Calculations on the reaction Si-O + NH3 → Si-NH2 + H-O of one molecule with one Si-O bond in amorphous phase of Al$_2$SiO$_5$ (at one typical 1.66 Å bond of the attacked SiO4 unit, leaving O shared by 1 Si and 2 Al, its other bonds at 106° and 116° to this one) with PBE0-D3(BJ) on r2SCAN+rVV10 geometries (remark: the same calculation in r2SCAN+rVV10 missed its lab check on reaction energies; a learned potential made the glass; other bonds change too; the search is unsure in glasses with a metal; the attacked bond doesn't fully break) yield a Δ$_r$E relative to the infinitely separated molecule and glass, negative if exoergic of 1.12 eV.

Calculations on the gas-phase formation of Ga(CH$_3$)$_2$Cl and SiCl$_3$CH$_3$ from Ga(CH$_3$)$_3$ and SiCl$_4$ via ligand exchange with PBE0-D3(BJ)//ωB97X-D3(BJ) (remark: not checked against measurements) yield a H(TS) − H(separated reactants) at 298 K on the singlet (S = 0) surface of 95.0 kJ/mol.

With HSE06 ΔSCF on r2SCAN+rVV10 geometries, we obtain for an N atom (bonded to 2 C and Zr, and to Hf of the surface) of intact adsorbed ZrCp(NMe2)3 on hydroxylated m-HfO$_2$($\bar{1}$11) slab with 2.3 singly coordinated and 2.3 bridge-bonded OH groups per nm² of surface (areal coverage of 0.76 per square nanometer) (remark: its lab check passed, but had no case like this) a BE(N 1s) relative to E$_{vac}$ of the surface prior to adsorption (single-line experimental calibration) of 403.20 eV.

Calculations on Al$_{0.67}$Sc$_{0.33}$N (wurtzite), Ca content 2.08% and Hf content 2.08% of cation sites (cell and ions relaxed to zero stress, single Al$_{30}$Sc$_{16}$HfCaN$_{48}$ SQS cell) with r2SCAN+rVV10 (remark: not checked against measurements) yield a lattice constant a of 3.289 Å and a unit-cell edge c of 5.000 Å.

With harmonic transition-state theory on r2SCAN+rVV10//rev-vdW-DF2, we obtain for the reaction SiCl2CH2CHCH2* → SiClCH2CHCH2* + Cl* on Ni/Si-terminated NiSi(111) (remark: the same calculation in rev-vdW-DF2 missed its lab check on barriers; the surface itself rearranges) a log10 k$_b$ (s⁻¹ per site, unit coverages) at 300 °C of 6.0.

With scalar-relativistic CCSD(T), we obtain for an isolated neutral Ba–Ta atom pair (lowest-energy state found, zero impact parameter, as a function of c.m. collision energy) (remark: not checked against measurements; lacks spin-orbit coupling, which matters here) a turning-point distance for a collision energy of 30 eV of 1.575 Å and a turning-point distance for a collision energy of 100 eV of 1.279 Å.

Calculations on a Cl atom (bonded to Si; one of 3 alike) of intact adsorbed Si2Cl6 on bare, unpassivated (100) MgO (areal coverage of 0.71 per square nanometer) with PBEsol ΔSCF on r2SCAN+rVV10 geometries (remark: its lab check passed, but had no case like this; a bond of the surface opens) yield a BE(Cl 2p3/2) relative to E$_{vac}$ of the surface prior to adsorption (single-line experimental calibration) of 204.31 eV.

With B2GP-PLYP-D3(BJ)//ωB97X-D3(BJ), we obtain for the gas-phase ion-pair formation e⁻ + BCl2(NEtMe) → BCl(NEtMe)⁺ + Cl⁻ + e⁻ (remark: not checked against measurements) a thermodynamic threshold (T = 0 K) of 7.78 eV.

Calculations on TiCl$_4$(OH$_2$)⁻(g) → TiCl$_3$(OH$_2$)⁻(g) + Cl(g) with ωB97M-V//ωB97X-D3(BJ) (remark: not checked against measurements; far from the other functionals) yield a D(0 K) of 4.26 eV.

Calculations on wurtzite Al0.67Sc0.33N with Ga on 16.7% of the cation sites ((0001) film at -2% biaxial strain, one quasi-random Al24Sc16Ga8N48 cell, single domain) with PBEsol (remark: the same calculation in r2SCAN+rVV10 missed its lab check) yield a d33,f (clamped film, out-of-plane) of 6.61 pm/V.

With optB88-vdW//r2SCAN+rVV10, we obtain for the reaction Zr(NMe2)4 → C8H23N4Zr* + H* (by C-H scission; Zr(NMe2)4 = tetrakis(dimethylamido)zirconium) at a full inhibitor layer of butanethiol (bound by BuSH → C4H9S* + ½ H2; 6.1 per nm²) on bare Cu(111) surface (1.48 nm² supercell) (remark: not checked against measurements; a surface atom is drawn up, over an unknown barrier; from a constrained structure, not a true saddle) an energy of the transition state with respect to the separated reactants of 2.36 eV, a transition-state energy relative to the adsorbed state of 3.04 eV and a change in transition-state energy due to the inhibitor (inhibited − uninhibited, most favorable site on each) of 3.21 eV.

Calculations on HBr* dissociation to Br* and H* on the Si-terminated Mo$_3$Si(110) surface with rev-vdW-DF2 (remark: not checked against measurements) yield a surface reaction energy ΔE, each adsorbate in its own cell of -0.98 eV.